a single Ni adatom at an A step (with a square microfacet) of Hf(0001) by transition-state theory on RPBE with PBEsol's prefactor (remark: the same calculation in r2SCAN+rVV10 missed its lab check on barriers; the slab's magnetism may be an artefact) => hopping rate per path for step descent at 25 °C 9.9e-08 s⁻¹, hopping rate per path for step descent at 100 °C 0.00083 s⁻¹, hopping rate per path for step descent at 250 °C 25 s⁻¹, hopping rate per path for step descent at 400 °C 7500 s⁻¹
adsorbed Co monomer at a type-B step (triangular microfacet) on Ru(0001) by transition-state theory on PBEsol (remark: the same calculation in r2SCAN+rVV10 missed its lab check on barriers) => hopping rate per path for step descent at 25 °C 38 s⁻¹, hopping rate per path for step descent at 100 °C 5700 s⁻¹, hopping rate per path for step descent at 250 °C 1.7e+06 s⁻¹, hopping rate per path for step descent at 400 °C 4.1e+07 s⁻¹
single Pd atom adsorbed at a close-packed step of Nb(110) by transition-state theory on RPBE with PBEsol's prefactor (remark: the same calculation in r2SCAN+rVV10 missed its lab check on barriers; the slab's magnetism may be an artefact) => hopping rate per path for step descent at 25 °C 0.0023 s⁻¹, hopping rate per path for step descent at 100 °C 2.3 s⁻¹, hopping rate per path for step descent at 250 °C 5700 s⁻¹, hopping rate per path for step descent at 400 °C 430000 s⁻¹
adsorbed Zn monomer at a type-B step (triangular microfacet) on Ir(111) by transition-state theory on RPBE with r²SCAN+rVV10's prefactor (remark: the same calculation in r2SCAN+rVV10 missed its lab check on barriers) => hopping rate per path for step descent at 25 °C 9.5e+09 s⁻¹, hopping rate per path for step descent at 100 °C 2.9e+10 s⁻¹, hopping rate per path for step descent at 250 °C 1e+11 s⁻¹
single Ti atom adsorbed at a close-packed step of Pt(100) by transition-state theory on RPBE with r²SCAN+rVV10's prefactor (remark: the same calculation in r2SCAN+rVV10 missed its lab check on barriers; the adatom is metastable, as it's lower once it enters or rearranges the surface) => hopping rate per path for step descent at 25 °C 2.4e-12 s⁻¹, hopping rate per path for step descent at 100 °C 1.7e-07 s⁻¹, hopping rate per path for step descent at 250 °C 0.060 s⁻¹, hopping rate per path for step descent at 400 °C 71 s⁻¹